DFT results

compound & space group & theory & remark & formation energy referenced to the P4/nmm phases of SrIrSi and SrPtSi [meV/atom] \\
\hline
Sr4Ir3PtSi4 & I-42m & optPBE-vdW & doubtful: it includes the strain energy of another functional's geometry & -5.128 \\